First-principles data

OH-functionalized amorphous SiO$_2$ at 4.1 OH/nm², etch step (*O)2Si(OH)2 + HCOOH(g) → (*O)Si(OCHO)(OH)2 + *OH (HCOOH breaking the Si-O back bond; once the site has reacted with 1 H2O), Si site, reactant r(Si-O) = 1.61, 1.63, 1.63, 1.63 Å, rupture of the 1.63 Å bond, A$_{cell}$ = 1.45 nm²
functional: r2SCAN+rVV10
remark: one patch of a glass that a learned potential made; one site of one small amorphous model; the surface is metastable, as it has a lower form; charges from the smooth valence density
combined Bader charge at the saddle point of the atoms originally in the gas phase: -0.10 e
combined Bader charge of the atoms originally in the gas phase, with the products still adsorbed: -0.11 e